Computed values

Calculations on Cu2BaS2 [No. 139] with DFT-r2SCAN yield a max. polar LO freq. of 232 cm^-1.